alpha-quartz silicon dioxide, Sn-for-Si substitution complexed with a P-for-Si substitution, charge +1, atom: O with 1 P at 1.52 Å and 1 Sn at 1.98 Å, 1.5 Å from the defect by r2SCAN meta-GGA -> net Bader charge on O in the ground state -1.45 e, shift in the QTAIM atomic charge of O from its value in the defect-free crystal 0.17 e